Computed values

Compound	Space group	Theory	Result
chinleite-(Nd) (NaNd(SO4)2·H2O)	-	r2SCAN meta-GGA	mean Bader charge (Na) 0.92 e; mean Bader charge (Nd) 2.38 e; mean Bader charge (H) 0.63 e; mean Bader charge (S) 4.09 e; mean Bader charge (O) -1.41 e
Rb3TlIn2O6	C2/m	r2SCAN meta-GGA	calculated band gap 2.0 eV
HfMnP	Pnma	r2SCAN meta-GGA	states at the Fermi level per eV per atom of its element (Hf 5d) 0.23; states at the Fermi level per eV per atom of its element (Mn 3d) 0.32; states at the Fermi level per eV per atom of its element (P 3p) 0.034
NiCu3Al6	P3m1	r2SCAN meta-GGA	volume 14 Å³ per atom
LiIn2CrCl6	Fm-3m	r2SCAN+U	calculated band gap 1.8 eV
TmCoC	P4_2/mmc	r2SCAN meta-GGA	largest spin moment within a sphere without 4f moments 1.31 μB; best other order less best altermagnet -136 meV per magnetic atom
Ta5WMn4	P4/mmm	r2SCAN meta-GGA	interband ε2 (0.5 eV) 22; interband ε2 (0.75 eV) 25; interband ε2 (1 eV) 27; interband ε2 (1.25 eV) 26; interband ε2 (1.5 eV) 28; interband ε2 (2 eV) 34
Ba2CuAuO4	P4/mmm	HSE06 hybrid DFT	sizes of the largest moments within atomic spheres (Cu) 0.55 μB; sizes of the largest moments within atomic spheres (O) 0.18 μB; sizes of the largest moments within atomic spheres (Au) 0.12 μB
Fr2MgTe2	Ibam	r2SCAN+rVV10	hole mass (along b) 1.1 m_e; hole mass (along c) 1.2 m_e; hole mass (along a) 2.2 m_e
liberite (lithium beryllium silicate)	-	r2SCAN meta-GGA	bulk modulus 116 GPa
CaPd6In5	Cmmm	r2SCAN meta-GGA	width of hyperbolic range 0.00 eV; mean interband ε2 from 800 to 2500 nm 27
C5H6AgClN2O4	P-1	r2SCAN+rVV10	electrons per atom (filled shells, Ag 4d) 9.8; band centre from the valence band top (filled shells, Ag 4d) -2.06 eV; electrons per atom (filled shells, C 2p) 2.8; band centre from the valence band top (filled shells, C 2p) -5.68 eV; electrons per atom (filled shells, O 2p) 4.7; band centre from the valence band top (filled shells, O 2p) -4.31 eV